DFT results

Crystal, Space group, Case, Method, Remark, Result, expt.
CaLaRu2Sn2, P4mm, "+4.5% biaxial strain in (001), no Poisson relaxation", PBEsol, without LO-TO splitting, highest zone-center phonon frequency 183 cm⁻¹, -
Y2ZnGa, P4/mmm, -, v2-sregTM, -, density of states within about 0.2 eV of the Fermi level 0.643 states/eV per atom; mean Fermi velocity 3.592 10⁵ m/s, -
RbLi2BiBr3Cl3, P1, +1% biaxial strain in the (100) plane, r2SCAN, -, static dielectric constant 9.9, -
Na2LiTlI4, Cmmm, -, r2SCAN, -, lattice constant a 9.342 Å; lattice constant b 13.05 Å; lattice constant c 4.542 Å; density 4.588 g/cm³; mean distance to the nearest neighbour 3.167 Å; shortest distance from Tl to its first shell of neighbours 3.450 Å, -
Sc3LiAl2, P4/mmm, -, HISS, -, volume 19.9 Å³ per atom, -
ZnAlSbS, R3m, -, CAM-B3LYP, -, calculated smallest direct gap 3.129 eV, -
CsNaSe, P-6m2, -, vdW-DF3-opt1, -, bulk modulus 19 GPa, -
MnBi2, Pnnm, on the lattice of MnSb2, optB86b-vdW, -, density of states within about 0.2 eV of the Fermi level 0.500 states/eV per atom; spin polarisation near the Fermi level -51.63 %; largest spin moment on one atom 1.053 μB, -
Ti2Mo2C3, C2/m, with the lattice vectors of Ti2Cr2C3, OFR2, -, density of states within about 0.2 eV of the Fermi level 0.372 states/eV per atom, -
rock-salt BaO, -, -, OFR2, -, calculated band gap 1.97 eV, "band gap = 3.8 eV (cubic, 300 K)"
SrCr2C2, I4/mmm, +1% biaxial strain in the (001) plane, WC, -, net magnetic moment 0.00 μB per atom, -
HfNbSn2S4Se4, P-1, -, rVV10, -, volume 24.7 Å³ per atom, -
Na3Li2InO4, C2, -, PBEsol, -, volume 14.1 Å³ per atom, -
NbMoCN, R3m, at 5 GPa, PET-OMAD-S (machine-learned potential), -, volume 10.3 Å³ per atom, -
Ti2CN, Pnnm, -, HSE06, -, volume 9.7 Å³ per atom, -
In7NAs6, R3, -, PBEsol, -, calculated band gap 0.00 eV, -
BaCo2Ge2, I4/mmm, -, MACE-MPA-0 (machine-learned potential), without LO-TO splitting, highest zone-center phonon frequency 269 cm⁻¹, -
AgScS2, P3m1, -, PBEsol, -, hole mass (harmonic mean over directions) 0.433 m_e; shear modulus (Hill average) 20.66 GPa; Young's modulus (Hill average) 57.07 GPa; elastic constant C11 114.1 GPa; elastic constant C12 54.36 GPa, -
Zn2ScPd2, C2/m, -, BEEF-vdW, -, calculated band gap 0.00 eV, -
CoAuIn3, P3m1, at 9 GPa, LDA (VWN), -, density of states within about 0.2 eV of the Fermi level 0.322 states/eV per atom, -
NbRhCo2, P4/mmm, -, PBEsol, -, "resistivity times mean free path, ρλ (mean over directions) 9.092 10⁻¹⁶ Ω m²; resistivity times mean free path, ρλ (in the basal plane) 9.313 10⁻¹⁶ Ω m²; resistivity times mean free path, ρλ (along c) 8.679 10⁻¹⁶ Ω m²; Poisson's ratio (Hill average) 0.264; longitudinal speed of sound in a polycrystal 6.696 km/s; transverse speed of sound in a polycrystal 3.791 km/s", -
TiPdGe, P-62m, -, r2SCAN, -, formation energy -0.71 eV per atom, -
Fe2MnCo5Al4, I4/mmm, -, r²SCAN+rVV10, -, calculated band gap 0.00 eV, -
3R-NbS2, -, biaxially strained by -0.5% in the (0001) plane, r²SCAN+D3(BJ), -, lowest optical phonon at the zone centre (negative if imaginary) 222.0 cm⁻¹, -
ZrNbSe4, P2/m, -, HSE06, -, density of states within about 0.2 eV of the Fermi level 0.368 states/eV per atom, -
InSnBi, F-43m, -, PBEsol, doubtful, density of states within about 0.4 eV of the Fermi level 0.440 states/eV per atom, -
SrIn2SnO6, R-3, -, r²SCAN+D3(BJ), -, calculated band gap 2.97 eV, -
HfSSe, P3m1, -2.4% biaxial strain in the (0001) plane, PET-OMat-S+D3(BJ) (machine-learned potential), without LO-TO splitting, highest zone-center phonon frequency 339 cm⁻¹, -
Pd3Pt5In4, P-1, -, HSE06, -, volume 16.6 Å³ per atom, -
Zr2InMg, P4/mmm, -, PBEsol, without LO-TO splitting, highest zone-center phonon frequency 245 cm⁻¹, -
ZrSn2Se6, P-3m1, -, rVV10, -, formation energy -0.64 eV per atom, -
Al6P5As, P3m1, -, HSE03, -, calculated band gap 1.80 eV, -